Simulation summary

compound  symmetry  system  method  remark  relative energy vs. Pm ordering [meV per atom]
Cd2SSe  Cm  -  BLYP  -  2.795
ordered Mg0.5Zn0.5O  Cm, No. 8  Cm-type ordering  DFT (PBE)  -  -2.957
ordered SnS0.25Se0.75  P-1, No. 2  -  rVV10  doubtful: the k-mesh, or the interpolation on it, may be too coarse  -0.224
ordered GeS0.25Se0.75  Cc, No. 9  -  DFT (PBE)  doubtful: it includes the strain energy of another functional's geometry  -0.651